Computed values

rhombohedral SnPb3Se4 in R-3m, -3% biaxial strain in the (0001) plane, other dimensions held
functional: CHGNet 0.3.0 (machine-learned potential)
remark: without LO-TO splitting
top optical phonon: 114 cm-1

rock-salt magnesium selenide, +1.2% uniaxial strain along [001]
functional: PBEsol+D3
calculated band gap: 1.81 eV
measured: unstrained MgSe (zincblende, F-43m): band gap = 4.0 eV

orthorhombic Sn3Ca2 in Immm
functional: HISS
calculated band gap: 0.00 eV

trigonal SnMoSSe3 in P3m1, at 1.5 GPa
functional: r2SCAN+rVV10
lowest optical phonon at the zone centre (negative if imaginary): 32.13 cm⁻¹

Ca3MgPAsI2 in Pm
functional: PBEsol
mean electronic relative permittivity: 6.549
long-wavelength refractive index (mean over directions): 2.559

hexagonal AuAgCs6O2 in P-6m2
functional: r2SCAN+D4
highest zone-centre vibration of the computed cell: 322.0 cm⁻¹
energy of mixing from Cs3AuO and Cs3AgO in the P63/mmc structure: 1.350 meV/atom

LiPd2Si in Fm-3m
functional: AM05
lowest optical phonon at the zone centre (negative if imaginary): 148.8 cm⁻¹

rhombohedral AlZnPdBa in R3m
functional: PBEsol
elastic constant C13: 19.55 GPa
elastic constant C33: 81.00 GPa
elastic constant C44: 8.50 GPa
Drude plasma energy (mean over directions): 4.968 eV
Drude plasma energy (in the basal plane): 5.781 eV
Drude plasma energy (along c): 2.684 eV

monoclinic VTa2MoC2 in Pm
functional: PBEsol
volume: 12.6 Å³/atom

tetragonal SnHf2Sb3 in P-4m2, +0.75% biaxial strain in the (100) plane
functional: PET-OMAD-S (machine-learned potential)
lowest optical phonon at the zone centre (negative if imaginary): 65.50 cm⁻¹

CaFeO2 in P4/mmm
functional: r2SCAN
remark: without LO-TO splitting
top optical phonon: 574 cm-1

monoclinic HfTlS2Cl in P21/m, -3% uniaxial strain along [010]
functional: r2SCAN
energy relative to the unstrained cell: 6.941 meV/atom
uniaxial stress, positive in tension: -2.829 GPa

NaGaAs in C2/m, -3% biaxial strain in the (001) plane, other dimensions held
functional: HSE06
calculated band gap: 1.00 eV

Cu6Se3S in R3
functional: vdW-DF3-opt2
volume: 16.1 Å³/atom

rhombohedral Cd7S5SeTe in R3m
functional: PBEsol
energy of formation: -0.49 eV/atom

rhombohedral Al2Ga3PAs4 in R3m
functional: mTASK
calculated smallest direct gap: 2.166 eV

cubic TiAu3NaTe4 in P-43m
functional: SevenNet-l3i5 (machine-learned potential)
energy of formation: -0.46 eV/atom

NbCo3Si4 in R3
functional: r2SCAN
volume: 12.2 Å³/atom

monoclinic Cd2Si2P3As in C2
functional: HISS
calculated band gap: 2.17 eV

rhombohedral Ga2In2NAs3 in R3m
functional: LDA
volume: 22.0 Å³/atom

monoclinic CsHBrI in Pm
functional: GW (G0W0@HSE06)
calculated band gap: 6.44 eV

hexagonal PbMnSc in P63/mmc
functional: LDA
density of states within about 0.4 eV of the Fermi level: 0.976 states/eV per atom
spin polarisation near the Fermi level: -46.56 %
largest spin moment on one atom: 2.814 μB

rhombohedral ZnMg3O4 in R-3m
functional: HSE06
calculated band gap: 5.19 eV

monoclinic SnInBr3 in C2/m
functional: PBEsol
bulk modulus: 12 GPa

monoclinic Ga3AlPAsSb2 in Pm
functional: PBEsol
volume: 24.9 Å³/atom

rhombohedral MgCd4SeTe4 in R3m
functional: AM05
calculated band gap: 0.66 eV

orthorhombic TiTaHf2N2 in Amm2, on the lattice of Hf2ZrTiN2
functional: r2SCAN
density of states within about 0.2 eV of the Fermi level: 0.409 states/eV per atom
Drude plasma energy (mean over directions): 3.800 eV
resistivity times mean free path, ρλ (mean over directions): 15.89 10⁻¹⁶ Ω m²

orthorhombic BiCoSe in Pmn21, on the lattice of CoBiTe
functional: r2SCAN
remark: without LO-TO splitting
top optical phonon: 200 cm-1

orthorhombic LiScBaSSe2 in Cmcm, +2% biaxial strain in the (100) plane, other dimensions held
functional: HISS
calculated band gap: 2.57 eV

trigonal Bi4Al3In in P3m1, on the lattice of InAl3Sb4
functional: HISS
calculated smallest direct gap: 0.634 eV

L10 PtCo, -1.2% uniaxial strain along [110]
functional: r2SCAN
remark: without LO-TO splitting
top optical phonon: 209 cm-1

orthorhombic InMoO4 in Cmmm
functional: r2SCAN+rVV10
hole mass (harmonic mean over directions): 1.439 m_e
largest spin moment on one atom: 0.907 μB